Ca3Ga2As4 (C2/c) was studied in HISS, where its computed VBM–CBM gap equals 1.5 eV.
Ca4Pd4MgZn (C2/m) was studied in HSEsol+SOC, where its computed VBM–CBM gap equals 0.0 eV.
As4SO3 (P1) was studied in HSE06+D3(BJ), where its computed VBM–CBM gap equals 1.0 eV.
Within HSE, PNS (I212121) is found to have a computed VBM–CBM gap of 3.7 eV.
Within HSE, K3TaSeTe3 (R3m) (+0.8% axial strain in the [1-100] direction) is found to have a computed VBM–CBM gap of 2.0 eV.
V6CuPd (Pm-3) was studied in HSE, where its computed VBM–CBM gap equals 0.0 eV.
Cu2CdPbSTe3 (Cm) was studied in GGA-PBEsol, where its computed VBM–CBM gap equals 0.0 eV.
Ta3AlC2 (P6_3/mmc) (+0.5% axial strain in the [1-100] direction) was studied in HSE, where its computed VBM–CBM gap equals 0.0 eV.